Computed values

| crystal | symmetry | case | functional | remark | result | lab value |
|---|---|---|---|---|---|---|
| the reaction Zn(C2H5)(acac)* → Zn(acac)* + C2H5* on Ir(111) | - | acac: acetylacetonate | harmonic transition-state theory on RPBE//rev-vdW-DF2 | - | log10 k_fwd (s⁻¹) at 200 °C 13.0; log10 k_fwd (s⁻¹) at 300 °C 13.1; log10 k_fwd (s⁻¹) at 400 °C 13.1; common logarithm of the rate constant of the back reaction in s⁻¹ per site, at 300 °C and unit coverages 10.1; log10 γ at 300 °C, γ = reaction probability per gas-surface collision -7.4 | - |
| diamond cubic Si | Fd-3m | In on Si's site next to N on Si's site, in its lowest form at each charge | HSE06 | - | lowest eigenvalue of the elastic dipole tensor in charge state 0 (positive for lattice expansion) -9.7 eV; middle principal value of the elastic dipole tensor P_ij at q = 0 (positive = expands the crystal) -9.7 eV; elastic dipole tensor, max. principal value (q = 0, > 0 for expansion) -6.4 eV | - |
| amorphous InGaZnO_x (In/Ga/Zn molar ratio 2/1/2) | - | In atom (bonded to 6 O; 3.55 Å from the defect) at an O vacancy holding two H (charge 0; as two H on metals; the missing O was bonded to 3 In and 1 Ga; nearest metals Ga at 1.9 Å, In at 2.3 Å, In at 2.6 Å, In at 2.6 Å and Ga at 3.3 Å) | r²SCAN | not checked against measurements; a learned potential made the glass; with the core hole its sign may differ | initial-state In 1s core-level binding energy shift relative to the In average in the defect-free film -0.44 eV; In 1s binding energy shift in the initial-state approximation, relative to the same atom without the defect 0.07 eV | - |
| IGZO (InGaZnO4) | P2/m | In vacancy (V_In), Ga and Zn ordered in rows, charge -2, spin 1/2, on the In site with 6 O at a mean 2.19 Å, about Cs symmetry, nucleus: Ga with 5 O at 1.86 to 2.21 Å, 4.62 Å from the atom with the most spin, mean of 2 alike | DD-PBE0 on HSE06 geometries | the isotropic part lacks core polarization | A_iso(⁶⁹Ga) -2.70 MHz; ⁶⁹Ga anisotropic hyperfine parameter b (A∥ = a + 2b) 0.25 MHz | - |
| Al2O3 (amorphous, 7.2 surface F per nm²) | - | reaction F* + aniline → NHPh* + HF, 1.11 nm² cell | optB88-vdW//r2SCAN+rVV10 | not checked against measurements; one patch of a glass that a learned potential made; the slab has a lower form | E(adsorbed products) − E(separated reactants) 0.17 eV; net reaction energy with reactants and products at infinite separation 0.57 eV; desorption energy of the gaseous by-product 0.40 eV | - |
| C guest atom in an interstitial hole of the asymmetric 70° (10 -6 -4 1)/(8 -6 -2 -9) grain boundary of A3 (hcp) Ru | - | site ranked 3 of 94 from the most stable by a learned potential, 0.99 solute atoms per nm² | PBEsol | not checked against measurements | segregation energy vs. lowest-energy bulk site in Ru (E_seg < 0: bound) -1.58 eV | - |
| amorphous InGaZnO_x (In/Ga/Zn molar ratio 5/1/3) | - | In atom (bonded to 5 O; 3.29 Å from the defect) at an O vacancy holding one H (charge -1; as H on metal; the missing O was bonded to 2 In, 1 Ga and 1 Zn; nearest metals In at 1.8 Å, In at 1.9 Å, In at 2.7 Å, In at 3.3 Å and Ga at 3.6 Å) | r²SCAN | not checked against measurements; a learned potential made the glass; it may ionize in a larger cell; metals trap two of the electrons, and in HSE06 such forms are almost never as stable as charge +1; without the cell's charged background, about 0.2 eV higher per unit of positive charge; with the core hole its sign may differ | initial-state In 1s core-level binding energy shift relative to the In average in the defect-free film 0.30 eV; In 1s binding energy shift in the initial-state approximation, relative to the same atom without the defect -0.11 eV | - |
| the product complex of the gas-phase reaction Hf(CH3)2Cp2 + SiH(OSiH3)3 → Hf(Si(OSiH3)3)(CH3)2Cp + CpH | - | singlet; second reactant: a molecular model of a hydride; surface modeled: silica | ωB97X-D3(BJ) | - | Hf-C bond length (bond that breaks during the reaction) 2.98 Å; MBO(Hf–C) for the bond broken during the reaction 0.34; H-Si bond length (bond that breaks during the reaction) 5.31 Å; MBO(H–Si) for the bond broken during the reaction 0.00; r(Hf–Si) for the bond made in the reaction 2.74 Å; Hf-Si Mayer bond order (bond formed by the reaction) 0.88 | - |
| Zr3Si | P42/n | - | RPBE//rev-vdW-DF2 | - | ΔH_f -0.56 eV atom⁻¹ | formation enthalpy -52 kcal/mol (single crystal, 298.15 K) |
| orthorhombic antipolar HfO2 (space group No. 61, Pbca) containing aluminum on 6.25% of its cation sites and charge-balancing oxygen vacancies on 1.56% of its O sites | - | clamped to the polar phase's (111) plane at +2% biaxial strain, in its own lowest orientation, one quasi-random Hf30Al2O63 cell | r²SCAN | not checked against measurements | shortest pseudocubic lattice parameter 5.046 Å; intermediate axis length of the pseudocubic unit cell 5.067 Å; largest pseudocubic lattice parameter 5.259 Å | - |
| gaseous CrOI2 | - | name: diiodooxochromium | ωB97M-V//ωB97X-D3(BJ) | not checked against measurements; a ground state's spin is unsure; spin-contaminated | first adiabatic ionization energy 9.57 eV | - |
| the reaction Ti(CH3CH(CH2)CH3)Cl3* + H* → TiCl3* + CH3CH(CH3)CH3* on Al-terminated γ-TiAl(110) | - | - | optB88-vdW//rev-vdW-DF2 | this method puts whole depositions too far uphill | reaction energy relative to isolated adsorbed species, without coadsorbate interactions 0.11 eV | - |
| the gas-phase silylation CuCl + Si2Cl6 → Cu(SiCl3) + SiCl4 | - | - | ωB97X-D3(BJ) | - | singlet TS entropy relative to isolated reactants (T = 298 K, p = 1 bar) -156.3 J/(mol K); ΔZPVE from the separated reactants to the singlet TS 2.3 kJ/mol | - |
| F⁻-promoted hydrolytic cleavage of the Si–N bond of Si(OH)3-NHSiH3 (a cluster representing silicon nitride) in water | - | 3 further explicit waters, etchant at 1 mol/L, an alternative to the lowest path found, associative path | PBE0-D3(BJ)/SMD//B3LYP-D4 | this method missed its lab check; ωB97M-V's Si-N barriers are far below those from measured etch rates | ΔG‡ at 25 °C (maximum rise in G from the reactants or any prior minimum) 90.0 kJ/mol | - |
| β-Si3N4(0001) slab with 6.0 NH2 and 6.0 NH surface sites per nm² | - | reaction N-H* + SiH2(NEt2)2 → N-SiH(NEt2)2* + H2 (first ligand exchange), 1.50 nm² cell | RPBE//r2SCAN+rVV10 | not checked against measurements | E_ads before reaction (negative = bound) 0.56 eV; reaction energy after byproduct desorption, relative to the separated reactants 0.47 eV; reaction energy from separated reactants to separated products at the most favorable site found 0.29 eV; reaction energy from isolated reactants to adsorbed products (before desorption) 0.52 eV; desorption energy of the gas-phase product -0.05 eV | - |
| polar o-ZrO2 with 6.25% of the cations replaced by Y and 1.56% of the O sites left vacant as compensation | - | (111) film at -1% biaxial strain, one quasi-random Zr30Y2O63 cell, lowest unconstrained path found for polarization reversal in 32 formula units | PBEsol | not checked against measurements | ΔE_sw (switching barrier) 27.4 meV per formula unit | - |